r²SCAN+rVV10 with HSE06 band edges gives the P4/nmm SnO(001)/Pm-3m SrTiO3(100) interface an E_v(SnO) - E_v(SrTiO3) of 1.80 eV and an E_c(SnO) - E_c(SrTiO3) of -1.29 eV.

r²SCAN+rVV10 with HSE06 band edges gives P2/c ScTaO4(110) covered by I4/mmm NbGa3(112), fit 3 (remark: this method failed a lab check: a barrier's change between two metals on one substrate) an electron Schottky barrier of 1.91 eV and a hole Schottky barrier of 3.89 eV.